DFT results

| formula | system | theory | remark | result |
|---|---|---|---|---|
| Ge(100)-(2×1) surface made up of H–Ge–Ge–OH dimers with all OH groups on one side of the row | band of the scissor of CH2 bonded to C and N (mixed with the antisymmetric deformation of CH3 bonded to C; antisymmetric deformation of CH3 bonded to N; 3 modes per cell) at the reacting site after the step O-H* + Hf(NEtMe)4 → O-Hf(NEtMe)3* + HNEtMe, computational cell 1.3 nm² in area | PBEsol | the product may have lower forms | harmonic wavenumber (intensity-weighted mean) 1430 cm-1 |
| ZrO$_{2}$ (polar orthorhombic, No. 29) doped with La and Mo on 6.25% and 3.12% of the cation sites respectively | unstressed, disorder represented by a single Zr$_{29}$La$_{2}$MoO$_{64}$ quasirandom cell | r2SCAN+rVV10 | - | density 6.055 g/cm³; effective polar phonon frequency 281 cm-1 |